Calculations on the (001) surface of In2Se5 in C2 with r2SCAN+rVV10 yield an E_surf of 0.22 J/m2.

Calculations on the YP5(110) surface in P21/m, No. 11 with DFT (r2SCAN) yield an E_surf of 0.78 J/m2.

With DFT (r2SCAN), we obtain for the Cs2SiP2(130) surface in Ibam, No. 72 an E_surf of 0.16 J/m2.

With DFT (r2SCAN), we obtain for the YPd2O4(112) surface in I41/a, No. 88 an E_surf of 1.68 J/m2.

With DFT (LDA), we obtain for the CaB4(211) surface in P4/mbm, No. 127 an E_surf of 2.24 J/m2.

With r2SCAN+rVV10, we obtain for the Pd4Se(101) surface in P-421c, No. 114 an E_surf of 1.52 J/m2.

Calculations on the NaPO3NH3(10-11) surface in P63, No. 173 with DFT (r2SCAN) yield an E_surf of 0.74 J/m2.

With DFT (r2SCAN), we obtain for the (110) surface of Ca8Mg8(AsO4)7(PO4)F8 in C2 an E_surf of 1.05 J/m2.